Calculated properties

* gaseous Si3Cl8, name: octachlorotrisilane: binary-encounter-Bethe (BEB) theory on G0W0 levels//ωB97X-D3(BJ) (remark: not checked against measurements) total electron-impact ionization cross section at 100 eV 33.0 Å², total electron-impact ionization cross section at 200 eV 25.2 Å², total electron-impact ionization cross section at 500 eV 14.3 Å², total electron-impact ionization cross section at 1000 eV 8.53 Å²